{"compound": "(0001) Ir3Rh surface", "space_group": "P63/mmc", "system": "11.0-Å-thick slab", "method": "BLYP", "remark": "doubtful: it includes the strain energy of another functional's geometry", "surface energy [J/m²]": 1.4}
{"compound": "W5Mo", "space_group": "P4/mmm", "system": "(110) surface, 4.5 Å film", "method": "DFT-r2SCAN", "surface energy [J/m²]": 3.3}
{"compound": "Sc2W2C3", "space_group": "C2/m", "system": "(001) surface, 10.3 Å film", "method": "r2SCAN+SOC", "remark": "doubtful: it includes the strain energy of another functional's geometry", "surface energy [J/m²]": 2.3}
{"compound": "(1 0 0) Hf4CN surface", "space_group": "I41md", "system": "3.8-Å-thick slab", "method": "DFT-HSE06", "remark": "doubtful: it includes the strain energy of another functional's geometry", "surface energy [J/m²]": 2.4}
{"compound": "YScIn2N4", "space_group": "P4mm", "system": "(110) surface, 7.0 Å film", "method": "DFT (LDA)", "remark": "doubtful: it includes the strain energy of another functional's geometry", "surface energy [J/m²]": 1.1}
{"compound": "(1 1 0) RaF2 surface", "space_group": "Fm-3m", "system": "9.0-Å-thick slab", "method": "r2SCAN+SOC", "surface energy [J/m²]": 0.4}
{"compound": "(11-20) YAgSe2 surface", "space_group": "P-3m1", "system": "12.1-Å-thick slab", "method": "optB86b-vdW", "remark": "doubtful: it includes the strain energy of another functional's geometry", "surface energy [J/m²]": 0.8}
{"compound": "(1 0 0) ScRhAu2 surface", "space_group": "I4/mmm", "system": "9.7-Å-thick slab", "method": "DFT-HSE06", "remark": "doubtful: it includes the strain energy of another functional's geometry", "surface energy [J/m²]": 1.7}
{"compound": "RuCo2PtAl4", "space_group": "R-3m", "system": "(11-20) surface, 8.3 Å film", "method": "DFT-PBEsol", "surface energy [J/m²]": 2.1}
{"compound": "(0 0 1) Zr4In2N surface", "space_group": "I41/amd", "system": "13.8-Å-thick slab", "method": "DFT-r2SCAN", "surface energy [J/m²]": 1.2}
{"compound": "MnCoSn4", "space_group": "I422", "system": "(100) surface, 9.6 Å film", "method": "DFT-r2SCAN", "remark": "doubtful", "surface energy [J/m²]": 0.7}
{"compound": "(10-10) CoNi3 surface", "space_group": "R-3m", "system": "4.9-Å-thick slab", "method": "MEAM (force field)", "surface energy [J/m²]": 1.9}
{"compound": "(0 1 0) Y3C surface", "space_group": "Immm", "system": "5.0-Å-thick slab", "method": "DFT-PBEsol", "surface energy [J/m²]": 0.9}
{"compound": "(11-20) In4P3As surface", "space_group": "R3m", "system": "4.2-Å-thick slab", "method": "DFT-r2SCAN", "surface energy [J/m²]": 0.5}
{"compound": "(1 1 0) CoB surface", "space_group": "Pnma", "system": "3.9-Å-thick slab", "method": "DFT-r2SCAN", "remark": "doubtful: it includes the strain energy of another functional's geometry", "surface energy [J/m²]": 2.7}
{"compound": "SrScSb", "space_group": "P4/nmm", "system": "(100) surface, 4.5 Å film", "method": "r2SCAN+SOC", "remark": "doubtful: it includes the strain energy of another functional's geometry", "surface energy [J/m²]": 0.8}
{"compound": "(0 0 1) Ba4In2O surface", "space_group": "I41/amd", "system": "15.2-Å-thick slab", "method": "DFT-PBEsol", "surface energy [J/m²]": 0.5}
{"compound": "(1 1 0) SrCa2Al surface", "space_group": "P4mm", "system": "5.4-Å-thick slab", "method": "DFT-r2SCAN", "surface energy [J/m²]": 0.5}
{"compound": "(1 1 0) TiTaW2 surface", "space_group": "F-43m", "system": "9.0-Å-thick slab", "method": "DFT-r2SCAN", "surface energy [J/m²]": 2.7}
{"compound": "(1 0 1) Nb5Se4 surface", "space_group": "I4/m", "system": "6.4-Å-thick slab", "method": "DFT-r2SCAN", "surface energy [J/m²]": 1.3}
{"compound": "(1 1 0) ZrNbRu2 surface", "space_group": "Fm-3m", "system": "9.0-Å-thick slab", "method": "PET-OMAD-S (machine-learned potential)", "surface energy [J/m²]": 2.0}
{"compound": "(1 1 0) Ta2VW3 surface", "space_group": "P4/mmm", "system": "4.5-Å-thick slab", "method": "DFT-HSE06", "remark": "doubtful: it includes the strain energy of another functional's geometry", "surface energy [J/m²]": 3.2}
{"compound": "(1 0 0) BaMnFeAs2 surface", "space_group": "I-4m2", "system": "7.9-Å-thick slab", "method": "PET-OMat-S (machine-learned potential)", "surface energy [J/m²]": 0.8}
{"compound": "(11-20) MgLa2VO6 surface", "space_group": "R-3", "system": "8.3-Å-thick slab", "method": "DFT-r2SCAN", "surface energy [J/m²]": 1.2}